compound & case & method & remark & ΔETS relative to a lone neutral passivated DB and H₂ gas [eV] \\
\hline
silicon dangling bond back-bonded to three silicon atoms near the interface of HfO₂ with Si(001) & 0.6 Å into the Si from interface 1, the upper (001) face of Si against HfO2, total charge 0, reaction: Si-H + H′2 → Si-H′ + HH′ & r²SCAN+rVV10 & one path at one site in one model; an end point may not be fully relaxed; more than one step, with one saddle converged; the same calculation in HSE06 missed its lab check & 2.36 \\